Calculated properties

Ag₂P₂O₇ (C2/m); MACE-MPA-0 (machine-learned potential); ΔH_f -1.6 eV atom⁻¹
Co₇Ta (Fm3̄m); HSE06 (remark: doubtful: it includes the strain energy of another functional's geometry); ΔH_f -0.1 eV atom⁻¹